Q: What does LAK on r²SCAN geometries give for an In atom (bonded to 6 O at 2.05 to 2.37 Å) in amorphous InGaZnO$_{4}$ (no defects, quench #7) (remark: such values missed their lab check, which had only other elements; a learned potential made the glass)?
A: The indium-115 quadrupolar coupling C_Q is -210 MHz.